Computed values

HSE06 hybrid DFT run on PbSi4C [Imm2], -3.6% uniaxial strain along [010], other dimensions held finished: calculated band-gap energy = 0.00 eV
r²SCAN+D4 run on CdZn4SeTe4 [R3m], +2.4% biaxial strain in the (10-10) plane finished: calculated minimum direct band gap = 0.623 eV
DFT (PBEsol) run on CdZn5S4Te2 [Cm] finished: frequency of the lowest Γ-point optical mode (negative values denote imaginary frequencies) = 41.30 cm^-1
evGW0@PBEsol run on Mg2CdO3 [P-3m1], at 4 GPa finished: calculated minimum direct band gap = 4.200 eV